| Compound | Method | Remark | Result |
|---|---|---|---|
| gas-phase reaction Al(EtCp) → Al + EtCp | rev-vdW-DF2//PBE0-D3(BJ) | not checked against measurements | reaction enthalpy Δ_rH at T = 298 K 369.4 kJ mol⁻¹ |
| gas-phase reaction between GeH₄ and CH₃ yielding GeH₃ and CH₄ by abstraction | PW6B95-D3(BJ)//ωB97X-D3(BJ) | - | enthalpy change of the reaction at 298 K -84.4 kJ mol⁻¹ |